Computed values

CuAlF4 (P21/c) / HSE06 / theoretical electronic band gap: 3.93 eV
monoclinic Al1 Ga1 Te2 (Cm) / QSGW / theoretical electronic band gap: 2.61 eV
orthorhombic In1 Sb1 Te3 (Pnma) / r²SCAN+rVV10 / theoretical electronic band gap: 0.74 eV
cubic BaSnO₃ (Pm3̄m) / r²SCAN / theoretical electronic band gap: 1.56 eV [lab value: band gap = 3.0 eV (perovskite, approximate)]
orthorhombic Ba7 Ca8 Ge1 O16 (Pmn2₁) / r²SCAN0 / theoretical electronic band gap: 4.21 eV
monoclinic As1 O4 Y1 (P2₁/c) / HSE06 / theoretical electronic band gap: 6.12 eV
orthorhombic B2 Cs1 Ir2 (Pmna) / r²SCAN+rVV10 / theoretical electronic band gap: 0.00 eV
monoclinic As7 Ga6 Ir1 Li2 (C2) / HSE06 / theoretical electronic band gap: 0.00 eV
triclinic Al2 Be1 Mg1 N6 Si2 (P1) / HSE06 / theoretical electronic band gap: 5.95 eV
monoclinic Bi2 Lu2 Se9 Sr9 (C2/m) / r²SCAN / theoretical electronic band gap: 1.27 eV
hexagonal Ba3 O9 Ru2 Sr1 (P6₃/mmc) / HSE06 / theoretical electronic band gap: 2.63 eV
rhombohedral In3 O6 Sc1 (R3) / G0W0 with spin-orbit coupling / theoretical electronic band gap: 4.03 eV
YBe2B13 (C2/m) / r²SCAN+rVV10 / theoretical electronic band gap: 0.00 eV
orthorhombic B35 C2 N35 (Pmm2) / HSE06+D3 / theoretical electronic band gap: 2.13 eV
BaIr4Sn2Sb10 (C2/m) / r²SCAN+rVV10 / theoretical electronic band gap: 0.00 eV
trigonal Mg2 O7 V2 (P3̄) / HSE06 / theoretical electronic band gap: 3.55 eV
orthorhombic SrUO₄ / DD-r²SCANH with spin-orbit coupling / theoretical electronic band gap: 4.27 eV
tetragonal Hf3 O16 Si4 Ti1 (P4̄m2) / GW (G₀W₀@r²SCAN) / theoretical electronic band gap: 4.80 eV
Zn2SiS4 (C2221) / HSE06 / theoretical electronic band gap: 3.76 eV
monoclinic O1 Ti5 (C2/c) / r²SCAN / theoretical electronic band gap: 0.00 eV
orthorhombic Ca2 N8 Si5 (Pmn2₁) / HSE06 / theoretical electronic band gap: 4.23 eV [lab value: Ca2 N8 Si5 (monoclinic, Cc): optical gap = 4.44 eV]
tetragonal La5 Sb2 Te2 (I4/mmm) / r²SCAN+rVV10 / theoretical electronic band gap: 0.00 eV
orthorhombic As1 Hf1 O5 Tl1 (Pna2₁) / HSE06 / theoretical electronic band gap: 5.12 eV
Sn2BiTe (R-3m) / GGA-PBEsol / theoretical electronic band gap: 0.00 eV
orthorhombic As1 Cs4 F3 (Cmcm) / HSE06 / theoretical electronic band gap: 0.00 eV
triclinic Cs2 Na1 Ta1 Te4 (P1̄) / HSE06 / theoretical electronic band gap: 2.23 eV
tetragonal At4 Ca1 Fr2 (I4/mmm) / r²SCAN+rVV10 / theoretical electronic band gap: 3.31 eV
monoclinic O12 W3 Y2 (C2/c) / HSE06 / theoretical electronic band gap: 5.29 eV
orthorhombic Os1 Sc2 Si2 (Pbam) / r²SCAN / theoretical electronic band gap: 0.00 eV
monoclinic Bi2 Hf6 Hg4 N3 (C2/m) / r²SCAN / theoretical electronic band gap: 0.00 eV
orthorhombic Ge1 Se4 Sn3 (Pmc2₁) / HSEsol / theoretical electronic band gap: 0.94 eV
monoclinic Cs3 Ga3 S4 Te2 (C2/c) / HSE06 / theoretical electronic band gap: 2.84 eV